First-principles data

SiI3OCH(CH3)2 adsorbed on Si-terminated C49-TiSi2(021) (axes a < c < b); rev-vdW-DF2 (remark: this method missed its lab check on binding energies); harmonic free energy of adsorption at 10 Pa (200 °C) 0.61 eV; harmonic free energy of adsorption at 10 Pa (300 °C) 0.89 eV; harmonic free energy of adsorption at 10 Pa (400 °C) 1.17 eV
pristine W(110), C atom (in CH3S; bonded to 3 H and S) of reacted MeSH (split into CH3S (on W) and H (on W)), adsorbate coverage of 0.88 per nm²; RPBE ΔSCF on r2SCAN+rVV10 geometries (remark: not checked against measurements; other products may be lower); core-level C 1s binding-energy shift (relative to C bonded to 3 H and S in gaseous MeSH, after adding the adsorbate-free surface's work function) -2.01 eV